Relaxed structures from a DFT study of Al on Ge's site at the perfect screw dislocation in Ge (Fd-3m)

They can include metastable forms and reference structures, such as a clean host or a free molecule. Learned potentials proposed many of the starting structures, and made any amorphous part.

The defect in the dipole's cell (AlGe575), relaxed in r2SCAN:
576
Lattice="21.2816 -19.7002 2.0054 20.7081 19.7002 -2.014 0 0 16.0607" pbc="T T T"
Ge 30.173 10.249 -1.004
Ge 27.837 9.477 -0.774
Ge 13.866 6.903 -0.659
Ge 13.871 9.362 -0.724
Ge 25.525 6.191 -0.563
Ge 16.188 10.206 -0.584
Ge 23.176 10.285 -0.569
Ge 16.185 12.668 -0.55
Ge 25.487 13.591 -0.609
Ge 18.554 6.138 -0.489
Ge 20.869 6.981 -0.479
Ge 20.857 9.443 -0.525
Ge 23.167 12.748 -0.517
Ge 18.5 13.508 -0.475
Ge 18.587 3.679 -0.341
Ge 18.475 15.968 -0.337
Ge 20.781 16.823 -0.315
Ge 20.717 19.279 -0.056
Ge 16.447 0.378 -0.03
Ge 40.809 0.404 0.002
Ge 14.189 -0.474 0.05
Ge 5.837 0.473 0.084
Al 30.094 0.551 0.296
Ge 25.756 -3.668 0.415
Ge 14.114 -2.938 0.376
Ge 5.714 2.922 0.374
Ge 36.058 3.616 0.396
Ge 33.744 2.741 0.506
Ge 28.059 -2.801 0.559
Ge 8.046 3.673 0.629
Ge 11.826 -6.296 0.748
Ge 11.835 -3.876 0.668
Ge 8.045 6.153 0.733
Ge 30.461 -6.965 0.874
Ge 31.35 6.964 0.875
Ge 10.359 9.422 1.011
Ge 31.358 9.426 0.952
Ge 9.472 -6.989 1.083
Ge 10.36 6.955 1.092
Ge 32.774 -6.158 1.23
Ge 28.996 6.261 1.217
Ge 12.696 10.195 1.236
Ge 32.769 -3.677 1.332
Ge 29.012 3.838 1.263
Ge 26.677 10.289 1.284
Ge 26.674 12.758 1.345
Ge 7.064 -2.775 1.438
Ge 12.752 2.799 1.405
Ge 15.051 6.106 1.397
Ge 17.362 9.402 1.44
Ge 24.35 9.47 1.421
Ge 15.011 13.485 1.445
Ge 22.044 6.167 1.536
Ge 17.37 6.941 1.492
Ge 24.36 7.009 1.456
Ge 19.679 10.243 1.482
Ge 19.668 12.703 1.527
Ge 21.982 13.546 1.515
Ge 4.749 -3.64 1.561
Ge 35.104 -2.935 1.588
Ge 26.724 2.912 1.586
Ge 15.071 3.643 1.551
Ge 10.753 -0.568 1.675
Ge 19.763 2.858 1.703
Ge 22.07 3.705 1.679
Ge 21.95 16.005 1.661
Ge 34.971 -0.484 1.87
Ge 26.632 0.444 1.923
Ge 17.541 -0.453 2.038
Ge 24.375 -0.393 2.008
Ge 2.29 0.44 1.986
Ge 12.97 0.37 1.965
Ge 19.842 0.402 1.987
Ge 37.292 0.373 1.984
Ge 6.974 -0.339 2.114
Ge 20.038 -16.84 2.275
Ge 22.343 -15.984 2.296
Ge 22.241 -3.697 2.308
Ge 17.596 -2.911 2.282
Ge 22.321 -13.525 2.435
Ge 19.956 -7 2.443
Ge 15.288 -3.754 2.385
Ge 24.546 -2.842 2.352
Ge 37.25 2.823 2.352
Ge 4.543 3.742 2.387
Ge 17.652 -12.768 2.477
Ge 24.635 -12.683 2.512
Ge 17.647 -10.305 2.531
Ge 24.635 -10.222 2.547
Ge 19.965 -9.462 2.487
Ge 15.301 -6.213 2.526
Ge 22.27 -6.156 2.454
Ge 15.332 -13.613 2.568
Ge 26.958 -6.918 2.624
Ge 10.624 -2.893 2.615
Ge 12.984 -9.499 2.737
Ge 26.951 -9.376 2.689
Ge 12.988 -7.047 2.743
Ge 29.307 -3.641 2.691
Ge 32.53 3.62 2.65
Ge 29.294 -6.115 2.818
Ge 9.2 3.009 2.763
Ge 32.539 6.093 2.8
Ge 30.114 0.545 2.917
Ge 9.102 0.599 3.047
Ge 30.175 10.263 3.016
Ge 33.979 -7.051 3.233
Ge 8.299 -6.131 3.162
Ge 30.18 2.962 3.211
Ge 11.548 6.115 3.17
Ge 8.314 -3.656 3.282
Ge 11.551 3.644 3.315
Ge 27.847 7.017 3.283
Ge 13.864 9.397 3.296
Ge 27.843 9.478 3.271
Ge 31.619 -2.873 3.369
Ge 13.872 6.931 3.362
Ge 16.189 10.214 3.431
Ge 23.172 10.276 3.443
Ge 25.483 13.578 3.393
Ge 18.546 6.13 3.523
Ge 25.525 6.197 3.461
Ge 20.863 6.974 3.532
Ge 20.854 9.435 3.487
Ge 16.18 12.674 3.464
Ge 23.164 12.738 3.494
Ge 18.495 13.516 3.542
Ge 36.279 -3.756 3.59
Ge 3.544 -2.836 3.628
Ge 16.263 2.817 3.618
Ge 25.551 3.736 3.587
Ge 38.587 -2.912 3.693
Ge 23.243 2.893 3.709
Ge 18.575 3.669 3.67
Ge 18.471 15.977 3.682
Ge 20.776 16.827 3.704
Ge 38.532 -0.452 3.934
Ge 27.983 -0.332 3.882
Ge 3.38 -0.392 3.983
Ge 21.001 -0.42 4.029
Ge 16.308 0.37 3.991
Ge 23.282 0.437 4
Ge 33.955 0.364 4.017
Ge 40.833 0.402 3.987
Ge 20.696 19.282 3.985
Ge 13.988 -0.489 4.1
Ge 5.637 0.46 4.064
Ge 23.521 -16.806 4.277
Ge 18.856 -16.03 4.317
Ge 18.766 -3.731 4.307
Ge 21.071 -2.877 4.284
Ge 18.789 -6.191 4.444
Ge 25.749 -3.638 4.427
Ge 14.112 -2.939 4.39
Ge 31.735 -0.552 4.351
Ge 5.712 2.924 4.39
Ge 36.061 3.641 4.426
Ge 18.832 -13.568 4.463
Ge 25.808 -13.501 4.522
Ge 21.148 -12.721 4.453
Ge 21.142 -10.259 4.497
Ge 23.46 -9.416 4.539
Ge 16.475 -7.031 4.521
Ge 23.455 -6.952 4.487
Ge 28.063 -2.77 4.547
Ge 14.159 -12.795 4.624
Ge 16.477 -9.492 4.555
Ge 25.774 -6.106 4.585
Ge 11.778 -3.689 4.645
Ge 33.743 2.796 4.565
Ge 28.128 -12.684 4.697
Ge 14.162 -10.338 4.693
Ge 28.13 -10.227 4.711
Ge 11.78 -6.168 4.75
Ge 7.99 3.861 4.685
Ge 8.001 6.281 4.764
Ge 30.467 -6.982 4.892
Ge 31.354 6.943 4.878
Ge 30.458 -9.443 4.967
Ge 10.364 9.43 5.027
Ge 31.355 9.411 4.959
Ge 9.465 -6.97 5.11
Ge 10.355 6.969 5.1
Ge 32.822 -6.296 5.229
Ge 29.037 6.147 5.243
Ge 32.829 -3.875 5.305
Ge 29.047 3.669 5.337
Ge 12.695 10.208 5.281
Ge 26.659 10.314 5.297
Ge 7.074 -2.816 5.418
Ge 15.05 6.089 5.409
Ge 24.344 9.471 5.437
Ge 26.656 12.771 5.365
Ge 12.762 2.76 5.452
Ge 17.369 6.935 5.507
Ge 24.349 7.009 5.472
Ge 17.362 9.399 5.453
Ge 19.681 10.241 5.495
Ge 19.673 12.703 5.537
Ge 15.015 13.485 5.47
Ge 21.989 13.549 5.527
Ge 4.755 -3.661 5.561
Ge 35.109 -2.94 5.601
Ge 26.715 2.917 5.607
Ge 15.079 3.621 5.57
Ge 22.034 6.171 5.551
Ge 9.07 0.551 5.689
Ge 19.755 2.859 5.714
Ge 22.062 3.711 5.69
Ge 21.962 16.011 5.672
Ge 35.185 -0.475 5.926
Ge 26.836 0.465 5.904
Ge 17.533 -0.456 6.005
Ge 6.855 -0.388 5.978
Ge 24.516 -0.386 6.011
Ge 19.815 0.402 5.977
Ge 37.443 0.374 6.006
Ge 12.85 0.325 6.129
Ge 2.287 0.438 6.053
Ge 20.044 -16.843 6.284
Ge 22.35 -15.993 6.307
Ge 22.251 -3.686 6.327
Ge 17.587 -2.912 6.288
Ge 22.327 -13.533 6.448
Ge 15.282 -3.761 6.404
Ge 24.563 -2.834 6.379
Ge 37.275 2.819 6.36
Ge 4.54 3.742 6.399
Ge 17.655 -12.757 6.496
Ge 24.641 -12.69 6.527
Ge 17.651 -10.296 6.548
Ge 19.968 -9.454 6.505
Ge 19.962 -6.993 6.462
Ge 15.299 -6.22 6.533
Ge 22.278 -6.147 6.471
Ge 15.337 -13.598 6.596
Ge 24.634 -10.23 6.561
Ge 26.953 -6.948 6.631
Ge 9.2 2.875 6.63
Ge 12.977 -9.5 6.72
Ge 26.959 -9.414 6.696
Ge 12.977 -7.039 6.706
Ge 29.273 -3.659 6.681
Ge 32.507 3.631 6.705
Ge 29.276 -6.13 6.826
Ge 10.625 -3.021 6.778
Ge 32.522 6.107 6.827
Ge 31.729 -0.621 6.968
Ge 30.172 10.249 7.025
Ge 10.722 -0.612 7.062
Ge 8.277 -6.127 7.187
Ge 31.627 -3.031 7.237
Ge 11.528 6.109 7.177
Ge 27.836 7.029 7.25
Ge 33.977 -7.036 7.299
Ge 8.274 -3.657 7.331
Ge 11.51 3.635 7.298
Ge 13.873 9.357 7.303
Ge 27.836 9.48 7.256
Ge 30.194 2.869 7.372
Ge 13.867 6.899 7.37
Ge 16.188 10.204 7.445
Ge 25.486 13.593 7.42
Ge 18.553 6.139 7.541
Ge 25.523 6.194 7.468
Ge 20.856 9.444 7.505
Ge 23.175 10.285 7.461
Ge 16.187 12.666 7.479
Ge 23.166 12.749 7.513
Ge 36.28 -3.757 7.604
Ge 3.566 -2.839 7.633
Ge 16.281 2.826 7.644
Ge 25.54 3.735 7.61
Ge 20.868 6.982 7.551
Ge 18.502 13.507 7.555
Ge 38.584 -2.911 7.718
Ge 23.231 2.893 7.716
Ge 18.586 3.68 7.689
Ge 18.479 15.967 7.693
Ge 20.783 16.823 7.714
Ge 33.857 0.318 7.887
Ge 38.536 -0.456 8.002
Ge 3.52 -0.39 8.004
Ge 20.982 -0.419 8.015
Ge 27.856 -0.386 8.04
Ge 16.443 0.379 8
Ge 23.284 0.434 7.964
Ge 40.816 0.405 8.03
Ge 20.722 19.279 7.973
Ge 14.186 -0.474 8.08
Ge 5.838 0.473 8.113
Ge 23.515 -16.804 8.302
Ge 18.87 -16.022 8.327
Ge 18.758 -3.725 8.318
Ge 21.064 -2.875 8.295
Ge 30.075 0.548 8.336
Ge 25.756 -3.659 8.446
Ge 14.113 -2.939 8.406
Ge 5.714 2.922 8.403
Ge 36.071 3.621 8.429
Ge 18.84 -13.564 8.475
Ge 25.81 -13.499 8.546
Ge 21.153 -12.72 8.463
Ge 21.145 -10.26 8.51
Ge 16.466 -7.03 8.538
Ge 23.455 -6.957 8.503
Ge 18.781 -6.187 8.458
Ge 14.146 -12.779 8.645
Ge 16.472 -9.491 8.571
Ge 23.461 -9.418 8.553
Ge 25.775 -6.122 8.598
Ge 28.076 -2.815 8.595
Ge 33.757 2.756 8.553
Ge 14.145 -10.31 8.707
Ge 11.834 -3.876 8.698
Ge 8.046 3.672 8.659
Ge 28.123 -12.663 8.763
Ge 28.127 -10.209 8.757
Ge 11.825 -6.297 8.778
Ge 8.045 6.151 8.763
Ge 30.464 -6.97 8.904
Ge 31.351 6.967 8.907
Ge 30.464 -9.437 8.984
Ge 10.36 9.42 9.042
Ge 31.357 9.43 8.981
Ge 9.471 -6.989 9.113
Ge 10.36 6.953 9.122
Ge 28.996 6.274 9.243
Ge 32.783 -6.178 9.26
Ge 28.994 3.852 9.323
Ge 12.699 10.184 9.265
Ge 26.675 10.295 9.312
Ge 32.782 -3.703 9.362
Ge 12.751 2.799 9.435
Ge 15.05 6.106 9.428
Ge 26.672 12.762 9.374
Ge 7.063 -2.774 9.468
Ge 17.37 6.941 9.522
Ge 24.358 7.01 9.487
Ge 17.361 9.402 9.471
Ge 24.349 9.472 9.451
Ge 19.678 10.243 9.513
Ge 15.014 13.481 9.475
Ge 21.981 13.546 9.546
Ge 4.748 -3.638 9.591
Ge 35.111 -2.938 9.619
Ge 26.712 2.92 9.622
Ge 15.07 3.644 9.582
Ge 22.041 6.169 9.566
Ge 19.668 12.703 9.558
Ge 10.752 -0.567 9.705
Ge 19.761 2.858 9.733
Ge 22.068 3.708 9.71
Ge 21.949 16.005 9.693
Ge 35 -0.486 9.911
Ge 24.382 -0.394 10.033
Ge 2.293 0.44 10.015
Ge 12.968 0.37 9.996
Ge 19.837 0.403 10.015
Ge 37.314 0.373 10.013
Ge 26.644 0.455 9.961
Ge 17.537 -0.452 10.068
Ge 6.973 -0.339 10.145
Ge 20.041 -16.839 10.304
Ge 22.345 -15.983 10.326
Ge 22.241 -3.695 10.338
Ge 17.594 -2.911 10.312
Ge 15.287 -3.755 10.415
Ge 24.548 -2.842 10.386
Ge 37.259 2.823 10.386
Ge 4.543 3.742 10.417
Ge 22.322 -13.524 10.465
Ge 17.655 -12.766 10.508
Ge 24.636 -12.683 10.542
Ge 19.966 -9.46 10.517
Ge 19.957 -6.999 10.473
Ge 22.271 -6.154 10.484
Ge 15.335 -13.609 10.6
Ge 17.648 -10.303 10.561
Ge 24.636 -10.221 10.577
Ge 15.3 -6.213 10.556
Ge 10.624 -2.892 10.645
Ge 26.952 -9.377 10.718
Ge 26.959 -6.918 10.655
Ge 29.315 -3.649 10.731
Ge 32.549 3.638 10.69
Ge 12.984 -9.499 10.767
Ge 12.987 -7.047 10.772
Ge 29.297 -6.123 10.849
Ge 9.199 3.009 10.794
Ge 32.544 6.109 10.834
Ge 30.109 0.592 10.981
Ge 30.175 10.267 11.046
Ge 9.102 0.599 11.078
Ge 8.298 -6.13 11.192
Ge 11.548 6.115 11.201
Ge 33.986 -7.066 11.262
Ge 8.314 -3.655 11.312
Ge 30.198 3.007 11.252
Ge 11.551 3.644 11.346
Ge 27.844 7.027 11.311
Ge 13.864 9.397 11.33
Ge 27.842 9.485 11.297
Ge 31.634 -2.902 11.385
Ge 13.872 6.931 11.395
Ge 25.483 13.579 11.424
Ge 25.525 6.199 11.491
Ge 20.853 9.436 11.518
Ge 16.189 10.213 11.463
Ge 23.172 10.277 11.474
Ge 16.18 12.673 11.497
Ge 23.164 12.739 11.525
Ge 36.284 -3.76 11.622
Ge 16.263 2.818 11.648
Ge 25.548 3.739 11.629
Ge 18.546 6.131 11.554
Ge 20.862 6.975 11.563
Ge 18.494 13.516 11.574
Ge 38.591 -2.913 11.722
Ge 3.544 -2.836 11.66
Ge 23.24 2.894 11.739
Ge 18.575 3.669 11.701
Ge 18.469 15.977 11.715
Ge 20.775 16.827 11.736
Ge 27.974 -0.334 11.922
Ge 38.544 -0.454 11.965
Ge 3.379 -0.391 12.015
Ge 16.307 0.371 12.022
Ge 23.282 0.439 12.025
Ge 33.979 0.376 12.037
Ge 40.841 0.402 12.017
Ge 20.694 19.282 12.019
Ge 13.987 -0.489 12.13
Ge 21.002 -0.419 12.052
Ge 5.636 0.46 12.096
Ge 23.521 -16.806 12.307
Ge 18.862 -16.028 12.347
Ge 18.766 -3.73 12.336
Ge 21.072 -2.876 12.314
Ge 31.777 -0.586 12.33
Ge 14.111 -2.938 12.42
Ge 5.711 2.924 12.421
Ge 18.835 -13.566 12.493
Ge 21.15 -12.72 12.483
Ge 21.143 -10.257 12.527
Ge 23.457 -6.95 12.518
Ge 18.79 -6.189 12.474
Ge 25.753 -3.635 12.46
Ge 36.068 3.645 12.456
Ge 25.808 -13.501 12.552
Ge 16.479 -9.489 12.585
Ge 23.462 -9.414 12.57
Ge 16.476 -7.028 12.551
Ge 25.777 -6.104 12.617
Ge 28.071 -2.773 12.585
Ge 33.751 2.807 12.606
Ge 14.165 -12.789 12.656
Ge 28.128 -12.685 12.727
Ge 14.164 -10.332 12.724
Ge 28.129 -10.228 12.742
Ge 11.778 -3.687 12.675
Ge 7.99 3.861 12.715
Ge 11.781 -6.167 12.779
Ge 8.001 6.281 12.795
Ge 30.466 -6.985 12.926
Ge 31.358 6.953 12.913
Ge 30.458 -9.445 12.997
Ge 31.356 9.419 12.989
Ge 9.465 -6.967 13.139
Ge 10.355 6.97 13.131
Ge 10.363 9.431 13.059
Ge 32.826 -6.312 13.252
Ge 32.838 -3.898 13.329
Ge 29.036 6.163 13.264
Ge 12.693 10.212 13.314
Ge 26.66 10.313 13.329
Ge 7.074 -2.816 13.449
Ge 29.052 3.696 13.383
Ge 15.049 6.09 13.441
Ge 26.657 12.77 13.395
Ge 12.762 2.76 13.483
Ge 17.369 6.935 13.539
Ge 24.35 7.01 13.504
Ge 17.362 9.399 13.485
Ge 24.344 9.471 13.467
Ge 19.681 10.241 13.526
Ge 15.012 13.486 13.5
Ge 4.755 -3.66 13.593
Ge 35.109 -2.939 13.627
Ge 26.722 2.915 13.64
Ge 15.079 3.622 13.601
Ge 22.035 6.171 13.58
Ge 19.672 12.704 13.569
Ge 21.989 13.55 13.558
Ge 9.07 0.552 13.72
Ge 19.755 2.859 13.743
Ge 22.061 3.711 13.721
Ge 21.96 16.011 13.703
Ge 17.536 -0.456 14.034
Ge 35.19 -0.474 13.955
Ge 6.855 -0.387 14.009
Ge 24.511 -0.382 14.033
Ge 19.819 0.403 14.004
Ge 37.447 0.375 14.031
Ge 26.829 0.464 13.958
Ge 2.286 0.437 14.086
Ge 12.851 0.325 14.16
Ge 20.046 -16.843 14.315
Ge 22.351 -15.993 14.337
Ge 17.588 -2.911 14.318
Ge 15.283 -3.759 14.434
Ge 22.254 -3.685 14.356
Ge 24.565 -2.832 14.411
Ge 37.275 2.819 14.392
Ge 4.54 3.742 14.431
Ge 22.327 -13.533 14.479
Ge 17.659 -12.755 14.526
Ge 19.97 -9.452 14.535
Ge 19.963 -6.991 14.492
Ge 22.278 -6.147 14.502
Ge 15.342 -13.593 14.628
Ge 24.641 -12.69 14.557
Ge 17.653 -10.293 14.578
Ge 24.634 -10.23 14.592
Ge 15.301 -6.218 14.563
Ge 26.959 -9.414 14.726
Ge 12.979 -7.035 14.736
Ge 26.952 -6.948 14.664
Ge 29.281 -3.654 14.721
Ge 9.2 2.876 14.661
Ge 32.504 3.661 14.729
Ge 12.979 -9.496 14.751
Ge 10.626 -3.021 14.808
Ge 29.274 -6.125 14.856
Ge 31.683 -0.625 14.927
Ge 32.539 6.124 14.856
Ge 10.723 -0.611 15.093
Ge 8.278 -6.127 15.218
Ge 31.645 -3.023 15.24
Ge 11.528 6.109 15.208
Ge 33.973 -7.03 15.334
Ge 11.511 3.636 15.329
Ge 27.839 7.026 15.284
Ge 8.275 -3.657 15.361
Ge 30.216 2.848 15.355
Ge 36.274 -3.756 15.634
Ge 25.543 3.733 15.642
Ge 38.579 -2.909 15.749
Ge 3.565 -2.84 15.665
Ge 16.282 2.825 15.675
Ge 23.233 2.893 15.746
Ge 33.822 0.294 15.89
Ge 38.527 -0.455 16.035
Ge 3.519 -0.391 16.037
Ge 20.984 -0.418 16.044
Ge 23.286 0.434 15.994
Ge 27.87 -0.372 16.08
Ge 23.514 -16.804 16.333
Ge 18.76 -3.723 16.348
Ge 21.067 -2.874 16.325
Ge 18.869 -16.023 16.358
Ge 18.84 -13.565 16.506
Ge 21.152 -12.721 16.494
Ge 21.143 -10.262 16.541
Ge 23.451 -6.962 16.533
Ge 18.784 -6.184 16.488
Ge 25.81 -13.499 16.577
Ge 16.477 -9.484 16.601
Ge 23.459 -9.421 16.583
Ge 16.469 -7.025 16.568
Ge 25.768 -6.127 16.629
Ge 14.155 -12.764 16.674
Ge 14.152 -10.299 16.738
Ge 28.122 -12.662 16.794
Ge 28.127 -10.208 16.788
Ge 30.463 -9.433 17.014
